r2SCAN predicts that the Ni-N pair (Ni on Cu's site and interstitial N) in Cu (space group Fm-3m) (108-site supercell) has a d(Ni–N) in the lowest-energy structure found of 1.80 Å.